Computed values

Crystal, Space group, System, Theory, Mean density of states in a window of roughly ±0.4 eV centred on E_F [states/eV per atom]
orthorhombic Zr3MgN, Pmmm, "neutral zirconium monovacancy (site 2 of 2), periodic cell with 30 atoms", r2SCAN, 0.629
CuAl2-type NiTa2, -, "arsenic substitutional on nickel, 1 out of 8", r2SCAN, 0.783